DFT results

Formula	Symmetry	Theory	Pugh's ductility index (B/G)	v_l [km/s]	Shear wave velocity [km/s]	Debye velocity [km/s]	θ_D [K]	Theoretical minimum κ_L [W/(m·K)]
RbSH	P21/m	r2SCAN+rVV10	2.53	3.01	1.53	1.72	174	0.39
LuBi3O6	R-3	r²SCAN	1.74	3.47	1.98	2.20	255	0.63